Computed values

Within PBEsol (partly with r2SCAN force constants) + T-matrix and Boltzmann transport, Pd on C's site in C (Fd-3m) (charge -1, 3 unpaired electrons, no free-carrier scattering, 1e20 defects/cm³) (remark: the same calculation in r2SCAN missed its lab check on dopants that give free carriers; leaves out scattering by the defect's spin or reorientation; from a small supercell, whose images affect the defect strongly) is found to have an average inverse relaxation time for phonon-defect scattering at 4 THz of 13 ns⁻¹, an average inverse relaxation time for phonon-defect scattering at 6 THz of 800 ns⁻¹, an average inverse relaxation time for phonon-defect scattering at 8 THz of 53 ns⁻¹, an average inverse relaxation time for phonon-defect scattering at 12 THz of 48 ns⁻¹, an average inverse relaxation time for phonon-defect scattering at 16 THz of 120 ns⁻¹ and an average inverse relaxation time for phonon-defect scattering at 24 THz of 110 ns⁻¹.
the reaction Ru(CH2CHCHCH2)(CO)3(g) + 2 H2(g) → Ru(s) + 3/2 C2H4(g) + 3 CO(g) + CH4(g) was studied in ωB97M-V with measured sublimation enthalpies (remark: this method missed its lab check), where its reaction enthalpy at 298 K equals 0.11 eV.
Within r2SCAN+rVV10, the reaction AcOH → C2H3O2* + H* (by C-H scission; AcOH = acetic acid) on bare C54 TiSi$_{2}$(001) surface (1.57 nm² cell) (remark: this method missed its lab check on barriers; includes a rearrangement of the surface; the slab has a lower form) is found to have an E$_{a}$ from the adsorbed state of 1.79 eV.
Within HSE06, a Si atom (bonded to 1 H at 1.46 Å and 3 O at 1.62 to 1.64 Å; 3.1 Å into the amorphous SiO2 from the interface) in a stack of SiO2 on Si(001) (remark: one small model of the interface) is found to have a q_Si (IAO, ground state) of 1.56 e.
Within r2SCAN+rVV10, t-phase Hf$_{0.5}$Zr$_{0.5}$O$_{2}$ (space group P42/nmc) (clamped to the polar phase's (011) plane at -1% biaxial strain, in its own lowest orientation, one quasi-random Hf16Zr16O64 cell) is found to have a cell volume normalized per cation site of 33.16 Å³ and a mean biaxial stress (tension positive) of -1.5 GPa.
an isolated pair of neutral In and Sb atoms (lowest electronic state found, head-on collision, by centre-of-mass energy) was studied in scalar-relativistic PBE0 (remark: not checked against measurements), where its distance of closest approach at 1000 eV equals 0.728 angstrom and its distance of closest approach at 3000 eV equals 0.526 angstrom.
The reaction Si2H6(g) → Si2H5* + H* (dissociative adsorption) at two neighbouring rebonded atoms at a step's foot (bare Si and bare Si) on otherwise H-covered Si(001)-2×1 with rebonded SB steps (4.73 nm² cell) was studied in HSE06-D3(BJ)//r2SCAN+rVV10 (remark: r2SCAN+rVV10 missed its lab check on barriers), where its activation barrier from the adsorbed state equals 0.06 eV, its energy of the transition state above the separated reactants equals -0.56 eV, its energy barrier of the reverse step equals 2.25 eV and its overall barrier height, largest energy difference between any state and a later, higher one equals 0.06 eV.
Within r²SCAN, slip by 1/2[1-10] on (111) in InAs (F-43m) (in the shuffle set, with 2×10²⁰ free holes per cm³) (remark: not checked against measurements) is found to have an unstable stacking energy, atoms relaxed only perpendicular to the fault plane of 866 mJ/m², a fractional slip displacement at the energy maximum, relaxed only along the plane normal of 0.5 and an ideal shear strength (atoms relaxed only normal to the slip plane) of 6.75 GPa.
Within HSE06, mercury incorporated on the gallium sublattice (Hg$_\text{Ga}$) in IGZO (P2/m) (with its cations ordered, net spin 0 μB at charge +1 and 1 μB at charge 0) (remark: such barriers missed their lab check, and real ones can be far lower) is found to have a height of the crossing point above the initial-state minimum in the configuration coordinate diagram, electron capture at q = +1 of 0.86 eV, a ΔE$_{b}$ for e⁻ capture (Marcus), initial charge state +1 of 1.16 eV, a classical hole capture barrier at charge 0 from the configuration coordinate diagram of 0.03 eV and a Marcus activation energy for hole capture by the defect in charge state 0 of 0.04 eV.
Within ωB97X-D3(BJ), gaseous MnCl3 (name: manganese trichloride) is found to have a center-to-ligand d$_{min}$(Mn–Cl) of 2.114 angstrom, a longest centre–ligand distance r$_{max}$(Mn–Cl) of 2.132 angstrom, a narrowest Cl–Mn–Cl angle of 108 deg and a maximum bond angle θ(Cl-Mn-Cl) of 145 deg.
Within scalar-relativistic r2SCAN, a two-atom system of uncharged Cl and Ta in free space (lowest electronic state found, spin-unrestricted) is found to have a ⟨S²⟩ at 0.7 Å of 2.00, a ⟨S²⟩ at 0.8 Å of 0.00, a ⟨S²⟩ at 0.9 Å of 0.00, a ⟨S²⟩ at 1 Å of 0.00, a ⟨S²⟩ at 1.1 Å of 2.01 and a ⟨S²⟩ at 1.2 Å of 1.00.
Within r2SCAN+rVV10//rev-vdW-DF2, IrH(PF3)4 adsorbed on Si-terminated IrSi(011) (axes b < a < c) precovered with 5.1 Cl per nm² (1.57 nm² cell) (remark: a rough estimate, and no saddle) is found to have a ΔE$_{pen}$ of the molecule through the layer, relative to the free gas-phase molecule of 0.28 eV.
CH$_{2}$CHO* + O* -> CHCHO* + OH* on W (110) was studied in RPBE//rev-vdW-DF2, where its activation barrier from reactants adsorbed at infinite separation equals 1.42 eV.
Within PBEsol, wurtzite AlN with Sc on 33.3% of the cation sites (stress-free, one quasi-random Al32Sc16N48 cell) is found to have a piezoelectrically stiffened longitudinal sound velocity along the c axis of 8.48 km/s.
the gas-phase dissociative electron attachment e⁻ + Hf(NHMe)(OMe)3 → Hf(NHMe)(OMe)2 + OCH3⁻ was studied in B2GP-PLYP-D3(BJ)//ωB97X-D3(BJ) (remark: not checked against measurements), where its 0 K thermochemical limit for the reaction equals 3.68 eV.
Within rev-vdW-DF2//r2SCAN+rVV10, a full inhibitor layer of FC6H4NH2 (bound by FC6H4NH2 + OH* → C6H5NF* + H2O) on amorphous Al$_{2}$O$_{3}$ with 7.2 OH per 100 Å² of surface (1.11 nm² cell, 3.6 molecules per nm²) (remark: r2SCAN+rVV10 missed its lab check on layers' densities and losses; one patch of a glass that a learned potential made; the full layer is unfavourable at 200 °C and 100 Pa; the slab has a lower form) is found to have a mean reaction energy, ΔE$_{rxn}$, per molecule of 0.17 eV and a reaction energy of re-inserting the least stable molecule into the layer of 0.37 eV.
adsorbed CCHCHCH(O)CC on Mo(321) was studied in rev-vdW-DF2, where its net Bader charge of the adsorbate equals -3.16 e, its work function change upon adsorption at one adsorbate per 1.11 nm² equals -0.14 eV and its highest harmonic wavenumber of the adsorbate equals 2997 1/cm.
Within rev-vdW-DF2//r2SCAN+rVV10, the ligand transfer F* + Hhfac → hfac* + HF, which hands hfac to a top Hf atom (originally bonded to 6 F) on HfOF$_{2}$ (amorphous) (1.39 nm² cell) (remark: r2SCAN+rVV10 missed its lab check on barriers; a higher saddle may lie on the way; one site of one small amorphous model; the barrier may be largely the molecule's release from another site) is found to have an intrinsic activation energy (relative to the adsorbed reactant) of 1.34 eV, a ΔE$_{TS}$ (relative to the separated reactants) of -0.08 eV, a transition-state energy relative to the adsorbed products of 0.24 eV and an overall activation energy with desorption included, taken as the largest climb from any state to a later one of 1.52 eV.
w-GaN with Be at 18.8% of the metal sites and charge-balancing vacancies at 6.25% of the N sites (stress-free, one quasi-random Ga39Be9N45 cell) was studied in r²SCAN (remark: not checked against measurements), where its piezoelectric coupling coefficient k$_{t}$^2 equals 1.6 %.
Al(pentane-2,4-dionato)Cl$_{2}$ adsorbate on NiAl(110) with mixed Al/Ni termination (acac: acetylacetonate) was studied in r2SCAN+rVV10//rev-vdW-DF2 (remark: the same calculation in rev-vdW-DF2 missed its lab check), where its E$_{ad}$ (negative = bound) equals -1.14 eV and its formation energy relative to Al(s), CH$_{4}$(g), H$_{2}$O(g), HCl(g) and H$_{2}$(g) equals 0.42 eV.
Within detailed balance with unit sticking on optB88-vdW//rev-vdW-DF2, SiClI$_{3}$ on Ni/Si-terminated NiSi(111) (remark: the same calculation in rev-vdW-DF2 missed its lab check on binding energies) is found to have a desorption rate constant at 200 °C, log10(k/s⁻¹) of 8.8, a desorption rate constant at 300 °C, log10(k/s⁻¹) of 10.2 and a desorption rate constant at 400 °C, log10(k/s⁻¹) of 11.1.
Within B2GP-PLYP-D3(BJ)//ωB97X-D3(BJ), the dissociative attachment process e + AsOBr → Br + AsO⁻ in the gas phase (remark: not checked against measurements) is found to have a 0 K thermochemical limit for the reaction of 1.58 eV.
Within LDA, rutile-phase TiO$_{2}$ containing 1 Ga and 1 Sb in place of Ti atoms per 8 formula units (lowest arrangement found, stress-free, space group Imm2, the ideal rutile cell's axes a ≤ b) (remark: not checked against measurements) is found to have a unit cell parameter a of 4.566 angstrom, a b lattice parameter of 4.566 angstrom, a length of lattice vector c of 2.947 angstrom, a unit-cell volume per formula unit (V/Z) of 30.73 Å³ and a maximum deviation of the cell angles from 90° of 0.2 deg.
Within r2SCAN+rVV10, EtI adsorbed on amorphous SiO2 with 4.1 F per nm² (coverage 0.69 per nm², intact) (remark: not checked against measurements; one small patch, and a learned potential made the glass; the surface is metastable, as it has a lower form) is found to have an energy of adsorption, negative when adsorption is favorable of -0.47 eV.